Relaxed structures from a DFT study of the reaction SiH3CH3* → CH3* + SiH3* on Si-terminated NbSi2(10-12) precovered with 9.1 Cl per nm²

They can include metastable forms and reference structures, such as a clean host or a free molecule. Learned potentials proposed many of the starting structures, and made any amorphous part.

A slab (Cl14Nb27Si60), relaxed in rev-vdW-DF2 with the first 45 atoms held:
101
Lattice="14.3393 0 0 -4.658 10.7008 0 0 0 25" pbc="T T F"
Si 10.837 1.617 6
Si 6.56 2.243 6.037
Si -0.275 5.184 6
Si 9.787 5.81 6.037
Si 2.952 8.751 6
Si -1.325 9.377 6.037
Si 13.782 0.504 6.487
Si 2.67 4.071 6.487
Si 5.897 7.638 6.487
Nb 8.364 0.541 6.881
Si 4.105 1.081 6.863
Nb 11.592 4.108 6.881
Si 7.332 4.648 6.863
Nb 0.479 7.674 6.881
Si 10.559 8.215 6.863
Nb 0.284 2.986 7.313
Nb 3.511 6.553 7.313
Nb 6.738 10.12 7.313
Nb 1.702 0.082 7.744
Nb 4.929 3.648 7.744
Nb 8.156 7.215 7.744
Si 9.119 3.031 7.763
Si -1.993 6.598 7.763
Si 1.234 10.165 7.763
Si 12.238 1.901 8.138
Si 1.126 5.468 8.138
Si 4.353 9.035 8.138
Si 6.803 2.023 8.588
Si 2.526 2.649 8.626
Si 10.03 5.59 8.588
Si 5.753 6.216 8.626
Si -1.082 9.157 8.588
Si 8.981 9.783 8.626
Si 9.748 0.911 9.076
Si -1.364 4.478 9.076
Si 1.863 8.045 9.076
Nb 4.331 0.947 9.47
Si 0.071 1.487 9.451
Nb 7.558 4.514 9.47
Si 3.298 5.054 9.451
Nb 10.785 8.081 9.47
Si 6.525 8.621 9.451
Nb 10.589 3.393 9.901
Nb -0.523 6.96 9.901
Nb 2.704 10.526 9.901
Nb 12.015 0.486 10.32
Si 5.082 3.415 10.333
Nb 0.899 4.067 10.29
Si 8.343 7.003 10.347
Nb 4.118 7.586 10.279
Si -2.783 10.598 10.33
Si 8.216 2.286 10.707
Si 11.414 5.853 10.678
Si 0.298 9.423 10.716
Si 2.758 2.464 11.145
Si 5.926 5.944 11.203
Si 1.719 6.663 11.226
Si 9.232 9.56 11.242
Si 4.947 10.24 11.23
Si 12.862 3.076 11.315
Si 5.734 1.302 11.663
Si 8.928 4.877 11.685
Si -2.199 8.529 11.757
Nb 3.539 4.95 12.002
Si -0.76 5.383 12.021
Nb 6.763 8.524 11.977
Nb 0.309 1.385 12.054
Si 10.39 1.905 12.115
Si 2.464 9.028 12.113
Nb 6.609 3.728 12.434
Nb 3.342 0.266 12.465
Nb 9.783 7.294 12.545
Nb 7.928 0.837 12.848
Nb 11.145 4.486 12.835
Si 4.445 8.005 12.809
Si 12.095 0.426 12.928
Nb 0.08 7.984 12.904
Si 4.239 2.705 13.139
Si 7.407 6.303 13.077
Si 1.231 5.248 13.173
Si -3.626 10.038 13.295
Si -2.176 6.747 13.379
Si 0.928 10.316 13.525
Si 1.853 2.997 13.665
Si 8.979 3.051 13.685
Cl 4.09 6.335 14.145
Si 13.551 1.747 14.301
Si 6.286 9.306 14.268
Cl 6.772 5.04 14.744
Cl 9.921 5.777 14.716
Cl 9.619 8.833 14.69
Cl 12.482 3.562 14.889
Cl 1.208 6.635 14.897
Cl 4.612 10.49 14.93
Cl -2.074 10.669 14.954
Cl 6.387 0.827 15.119
Cl -1.609 7.608 15.208
Cl 9.166 2.912 15.794
Cl 2.019 3.199 15.789
Cl 13.687 0.975 16.219
Cl 6.762 8.581 16.152
